Calculated properties

[DFT-r2SCAN] Y2Pb (No. 129), constrained to the Y2Sb lattice: bulk modulus = 70 GPa
[PBEsol+DMFT] Mn4Co8Sn3Si (No. 166): largest lasting moment of a d shell in the paramagnet = 3.489 μB, largest instantaneous moment of a d shell = 3.649 μB
[mBEEF] SnReS2Se2 (C2/m) (remark: doubtful: it includes the strain energy of another functional's geometry): formation energy = -0.12 eV/atom
[DFT-HSE06] Ba3SrO4 (No. 65): volume = 20.1 Å³/atom
[DFT-PBEsol] K2LiCuPbO4 (No. 8): density of states within about 0.2 eV of the Fermi level = 0.356 states/eV per atom
[LDA (VWN)] Cu2HgSiSe4 (No. 121): calculated band gap = 0.00 eV
[DFT-PBEsol] Rb2SrCaAsP (No. 6), uniaxial strain ∥ [100]: +1.5%: hole mass (harmonic mean over directions) = 1.014 m_e, energy relative to the unstrained cell = 0.588 meV/atom, uniaxial stress, positive in tension = 0.386 GPa
[M08-HX] RbMgCrCl6 (No. 149): largest spin moment on one atom = 3.075 μB
[DFT-HSE06] MgLaYAl (No. 215): density of states within about 0.4 eV of the Fermi level = 0.567 states/eV per atom
[DFT-PBEsol] Bi2CN2O2 (No. 164): hole mass (harmonic mean over directions) = 0.976 m_e, median energy of the optical transitions = 5.216 eV
[DFT-PBEsol] SmIrAl6 (No. 123) (remark: not the ground state): volume = 18.9 Å³/atom
[rVV10] NbWZr2S8 (No. 156): density of states within about 0.4 eV of the Fermi level = 0.364 states/eV per atom
[PET-OMat-S (machine-learned potential)] Rb2AgBiBr6 (No. 225): volume = 37.2 Å³/atom
[DFT (LDA)] CdSbO2Cl (No. 12) (remark: doubtful: it includes the strain energy of another functional's geometry): formation energy = -1.36 eV/atom
[DFT-PBEsol] CaHgGe (No. 194): bulk modulus = 65 GPa
[mBJ] AlSiTaO6 (No. 102): electron effective mass = 1.22 m_e
[mBJ] AgAuGeO2 (No. 15): electron effective mass = 2.26 m_e
[DFT-r2SCAN] Mo2Pd3Au3 (No. 59) (remark: doubtful): volume = 16.1 Å³/atom
[DFT-PBEsol] In2Al2NAs3 (No. 25), uniaxial strain ∥ [001]: +2%: density of states within about 0.2 eV of the Fermi level = 0.040 states/eV per atom, energy relative to the unstrained cell = 1.427 meV/atom, uniaxial stress, positive in tension = 1.091 GPa
[SCAN] Cs2PbZn2S4 (No. 12), +1.6% biaxial strain parallel to (001): calculated band gap = 1.73 eV
[DFT-PBEsol] PdNiSi (No. 129): bulk modulus = 209 GPa
[DFT-r2SCAN] K2TaRuO6 (No. 225) (remark: not the ground state): formation energy = -2.17 eV/atom
[MACE-MPA-0 (machine-learned potential)] Fe7Ni3 (No. 12), uniaxial strain ∥ [001]: +1%: volume = 11.6 Å³/atom
[HSE06+D3] LuAlCl6 (No. 5): calculated band gap = 6.19 eV
[revM06] SrMg2As2O8 (No. 148): calculated smallest direct gap = 7.723 eV
[DFT-r2SCAN] IrCuZnGa (No. 119), -1.2% biaxial strain parallel to (001): volume = 13.2 Å³/atom
[DFT-HSE06] CsOsF6 (cesium hexafluoroosmate(V)) (No. 166), uniaxial strain ∥ [1-100]: +0.5%: volume = 19.6 Å³/atom
[DFT-r2SCAN] Li2GaMnSe4 (No. 10), spin-restricted (remark: doubtful: it includes the strain energy of another functional's geometry): energy relative to the ferromagnetic start = 2204 meV per Mn atom
[MS-PBEl] Zn2GaMg (No. 51): density of states within about 0.2 eV of the Fermi level = 0.302 states/eV per atom
[PET-OMat-S (machine-learned potential)] Ru3Ni2Si5 (R-3m): lowest optical phonon at the zone centre (negative if imaginary) = -61.42 cm⁻¹
[DFT-HSE06] Sr2Lu2O5 (P4/mmm) (remark: doubtful: the cell is unstable against strain in DFT): elastic constant C11 = 149.6 GPa, elastic constant C12 = 164.0 GPa, elastic constant C13 = 59.83 GPa, elastic constant C33 = 140.0 GPa, elastic constant C44 = 32.87 GPa
[r2SCAN+D3(BJ)] C4H6N4O3S2 (No. 2), at 6 GPa: calculated smallest direct gap = 3.331 eV